[r2SCAN+rVV10] Pm-3m ZrIr3(100) on Pm-3m Ti3AlN(100): work of separation = 7.28 J/m², shortest distance across = 2.56 Å, contact potential = 1.04 eV
[r2SCAN+rVV10] Pnma GdScO₃ (001) with an I4/mmm Gd₂BiO₂ (001) overlayer: shortest distance across = 2.31 Å, interface dipole = 1.59 eV
[r²SCAN] interface between PtGe and GaSb (001): interface energy = 0.405 J/m²
[r2SCAN+rVV10 with HSE06 band edges] I4̄2d CdSnP₂ (101)/Pn3̄m Cu₂O (110) heterostructure, lattice match 2: valence offset (film less substrate) = 0.516 eV, conduction offset (film less substrate) = -0.237 eV
[r2SCAN+rVV10 with HSE06 band edges] Pnma GeSe (100)/Cmc2₁ Si₂N₂O (110) heterostructure: valence offset (film less substrate) = 2.24 eV, conduction offset (film less substrate) = -3.08 eV
[r2SCAN+rVV10 with HSE06 band edges] Pnma Cr₃C (010) contact to C2/c Lu₂SiO₅ (201̄) (remark: this method failed a lab check: a barrier's change between two metals on one substrate): electron barrier = 1.90 eV, hole barrier = 4.62 eV
[r2SCAN+rVV10] TaV [Pm-3m]: net magnetic moment = 0.00 μB/atom
[r2SCAN+rVV10 with HSE06 band edges] Pm3̄m BaZrO₃ (110)/F4̄3m GaSb (110) heterostructure: valence offset (film less substrate) = -4.21 eV, conduction offset (film less substrate) = -0.144 eV